Relaxed structures from a DFT study of the aqueous cleavage of the Si-Si bond of SiF3-SiH(SiH3)2 (a cluster model of silicon) by OH⁻; 3 further explicit waters

They can include metastable forms and fragments. Learned potentials proposed many of the starting structures.

The reactants' complex (3 F, 14 H, 4 O and 4 Si atoms, charge -1, singlet), relaxed in B3LYP-D4 in a continuum of water:
25
pbc="F F F"
F 0.425 3.469 1.163
Si 0.151 2.037 0.438
F -0.568 2.543 -0.91
F -0.968 1.439 1.425
Si 2.22 1.004 0.257
Si 2.749 0.867 -2.026
Si 2.213 -1.09 1.314
O -3.993 -1.443 0.645
O -3.329 0.461 -1.058
O -0.511 -0.152 -0.634
O -1.55 -1.905 1.036
H 3.196 1.908 0.928
H 2.707 2.214 -2.649
H 4.112 0.299 -2.191
H 1.771 -0.016 -2.712
H 1.732 -2.141 0.384
H 3.604 -1.415 1.727
H 1.35 -1.064 2.521
H -4.388 -1.103 1.46
H -2.357 0.385 -1.037
H -3.629 -0.242 -0.394
H -0.116 -0.591 -1.402
H -0.842 -0.881 -0.024
H -2.588 -1.746 0.902
H -1.392 -2.838 0.834

The products' complex (3 F, 14 H, 4 O and 4 Si atoms, charge -1, singlet), relaxed in B3LYP-D4 in a continuum of water:
25
pbc="F F F"
F 1.689 1.147 1.495
Si 1.886 1.768 -0.09
F 2.095 2.41 -1.64
F 2.908 2.906 0.514
Si -0.378 -1.969 1.316
Si -0.904 -0.315 2.895
Si -2.002 -1.998 -0.378
O 0.25 2.125 -0.191
O 2.522 0.314 -0.626
O -0.921 1.435 -2.593
O 0.893 -0.745 -2.718
H -0.373 -3.295 1.996
H -2.131 -0.734 3.626
H -1.205 0.981 2.233
H 0.182 -0.114 3.889
H -2.181 -0.643 -0.956
H -1.639 -2.94 -1.47
H -3.303 -2.431 0.2
H -1.811 1.102 -2.403
H -0.262 1.865 0.589
H 2.558 -0.368 0.061
H -0.571 1.727 -1.718
H 0.214 -0.037 -2.749
H 1.51 -0.438 -2.021
H 0.973 -1.754 0.738

An intermediate (3 F, 14 H, 4 O and 4 Si atoms, charge -1, singlet), relaxed in B3LYP-D4 in a continuum of water:
25
pbc="F F F"
F 1.105 -3.199 1.074
Si 0.582 -1.828 0.309
F 0.407 -1.075 1.866
F 0.818 -2.61 -1.204
Si 2.026 -0.069 -0.271
Si 3.645 0.283 1.387
Si 0.747 1.894 -0.401
O -1.063 -1.747 0.017
O -3.297 1.233 -0.908
O -1.985 -0.72 -2.319
O -2.654 -0.025 1.456
H 2.728 -0.234 -1.578
H 4.381 -0.971 1.71
H 4.654 1.297 0.971
H 3.009 0.769 2.642
H -0.228 1.837 -1.524
H -0.023 2.088 0.858
H 1.591 3.105 -0.605
H -1.628 -1.185 -1.519
H -1.582 -1.193 0.651
H -2.8 2.056 -1.031
H -2.576 -1.359 -2.744
H -2.846 0.575 -1.495
H -2.901 0.512 0.661
H -2.11 0.567 1.997

An intermediate (3 F, 14 H, 4 O and 4 Si atoms, charge -1, singlet), relaxed in B3LYP-D4 in a continuum of water:
25
pbc="F F F"
F 0.487 2.242 0.321
Si 0.295 1.991 1.879
F 0.885 3.279 2.608
F -1.271 2.056 2.155
Si -1.031 -1.273 -0.861
Si -1.985 -1.917 1.195
Si -2.642 0.363 -1.385
O 0.97 0.667 2.407
O 3.579 0.423 -0.651
O 1.907 -1.096 0.87
O 1.434 0.625 -2.332
H -1.599 -2.401 -1.707
H -3.429 -2.319 1.193
H -1.275 -3.08 1.819
H -1.894 -0.826 2.213
H -4.089 -0.019 -1.288
H -2.508 1.566 -0.507
H -2.489 0.889 -2.78
H 1.363 -0.074 1.789
H 1.543 0.224 -3.209
H 4.31 -0.043 -1.085
H 2.598 -0.616 0.342
H 1.16 -1.224 0.231
H 2.886 0.53 -1.351
H 0.792 0.03 -1.867

An intermediate (3 F, 14 H, 4 O and 4 Si atoms, charge -1, singlet), relaxed in B3LYP-D4 in a continuum of water:
25
pbc="F F F"
F -2.163 0.842 -2.691
Si -0.997 -0.259 -2.721
F 0.359 0.593 -2.799
F -1.125 -0.889 -4.193
Si 1.641 0.658 1.093
Si 2.974 2.241 -0.026
Si -0.367 1.884 1.023
O -0.894 -3.04 1.759
O 0.724 -2.169 -0.087
O -1.062 -1.3 -1.565
O -2.685 -1.336 0.613
H 2.057 0.974 2.519
H 2.585 2.358 -1.466
H 2.957 3.649 0.489
H 4.424 1.868 -0.048
H -1.491 1.191 1.737
H -0.857 2.038 -0.381
H -0.377 3.274 1.585
H -1.624 -2.429 1.471
H 0.181 -2.568 0.678
H 1.149 -1.301 0.309
H -0.645 -2.744 2.649
H -0.011 -1.81 -0.772
H -2.606 -0.468 1.041
H -2.148 -1.256 -0.218

An intermediate (3 F, 14 H, 4 O and 4 Si atoms, charge -1, singlet), relaxed in B3LYP-D4 in a continuum of water:
25
pbc="F F F"
F 2.191 1.02 -2.053
Si 1.829 0.608 -0.509
F 2.974 -0.223 0.32
F 2.459 2.077 0.062
Si -0.26 1.063 0.448
Si -0.105 0.546 2.731
Si -0.764 3.34 0.22
O -1.691 -2.917 -1.024
O 1.323 -1.049 -1.198
O 0.43 -2.884 0.333
O -0.707 -1.336 -2.734
H -1.35 0.239 -0.142
H 0.148 -0.908 2.925
H -1.355 0.899 3.456
H 1.02 1.301 3.344
H -0.611 3.785 -1.192
H -2.163 3.621 0.643
H 0.148 4.153 1.066
H -2.422 -2.502 -0.544
H 0.553 -1.066 -1.879
H 1.054 -1.772 -0.511
H -0.504 -2.915 -0.166
H 0.246 -2.573 1.232
H -1.189 -1.969 -2.043
H -1.254 -0.538 -2.786
